CdSnGeAsP (space group P1) by DFT-HSE06 (remark: without spin-orbit coupling) => calculated bandgap energy 0.06 eV
GeSiTe3 (space group P-31m) by DFT-r2SCAN => total magnetic moment per atom 0.00 Bohr magnetons per atom
NaNi$_{2}$IO$_{6}$ (space group R3) by r²SCAN+U => phonon mean free path at 50% cumulative lattice thermal conductivity at 300 K (BTE, r2SCAN+U) 48.6 nm, four-phonon scattering fraction for heat-carrying modes at 300 K from the Boltzmann transport equation with r2SCAN+U 4.0 %
Mo3Sb7 (space group Im-3m) by r²SCAN, from the optical spectrum => Drude plasma frequency 2.32 eV
BaCrF$_{7}$ (space group P2$_{1}$/c) by Meep, on r²SCAN => wire-grid PER at 193 nm 10.0 dB, transmittance of the wire-grid polariser at a wavelength of 193 nm 46 %
Sr$_{3}$In$_{8}$Sn$_{3}$ (space group Immm) by Meep, on r²SCAN+rVV10 => wire-grid PER at 193 nm 3.6 dB, transmittance of the wire-grid polariser at a wavelength of 193 nm 26 %
Sc$_{3}$P$_{2}$ (space group Pnma) by DFT-r2SCAN => ρ$_{calc}$ 3.46 g/cm^3, signed distance to the hull of all other phases (positive above) -24 meV atom⁻¹, cohesive energy E$_{c}$ 5.20 eV per atom, DOS at the Fermi level 0.51 per eV per atom
nickel diphosphate (space group C2/m) by r²SCAN+U => enthalpy of formation -2.09 eV per atom
wurtzstannite CZGS by AMSET without the carriers' screening of phonons (r²SCAN's bands fitted to HSE06's, with spin-orbit coupling) => μ$_{n}$ at 600 K from AMSET 129 cm²/(V s), (S²σ)_max (n-type, T = 600 K, AMSET) 5.8 μW/(cm K²), Seebeck coefficient calculated with AMSET at 600 K and an electron concentration of 10¹⁹ cm⁻³ -207 μV K⁻¹, peak dimensionless figure of merit for electron carriers at 600 K with an assumed phonon thermal conductivity κ$_{ph}$ 0.30, AMSET electron mobility along the second-best axis at 600 K 133 cm²/(V s), 1/τ$_{POP}$ (electrons, pure crystal, 600 K) 45.9 per ps
LuTiTaO$_{6}$ (space group P2$_{1}$/c), temperature: 300 by DFT-HSE06 => κ$_{L}$,c (300 K, BTE, HSE06) 2.38 W m⁻¹ K⁻¹
BaSb$_{2}$O(BO$_{3}$)$_{2}$ (space group P6$_{3}$/m) by r²SCAN+rVV10 => ρ$_{calc}$ 5.19 g/cm^3, signed distance to the hull of all other phases (positive above) 80 meV atom⁻¹, cohesive energy E$_{c}$ 5.62 eV per atom
pyrochlore Pt$_{2}$In$_{2}$O$_{7}$ by DFT-r2SCAN => ρ$_{calc}$ 9.74 g/cm^3, signed distance to the hull of all other phases (positive above) -113 meV atom⁻¹, cohesive energy E$_{c}$ 4.57 eV per atom
SmCuAl (space group P$\bar{6}$2m) by Meep, on r²SCAN => wire-grid PER at 365 nm 27.8 dB, transmittance of the wire-grid polariser at a wavelength of 365 nm 66 %
LaZnPO (space group R$\bar{3}$m) by DFT-HSE06 => calculated bandgap energy 1.99 eV; vs experiment: LaZnPO (phase not stated): optical gap 1.7 eV (direct allowed; weak absorption tail below 3 eV, assigned with bulk data and calculations, optical absorption)
LiScS$_{2}$ (space group R$\bar{3}$m) by DFT-r2SCAN => ρ$_{calc}$ 2.69 g/cm^3, signed distance to the hull of all other phases (positive above) -84 meV atom⁻¹, cohesive energy E$_{c}$ 4.90 eV per atom
SrMgGe (space group Pnma), (102) surface by DFT-r2SCAN => surface energy per unit area 0.80 J/m^2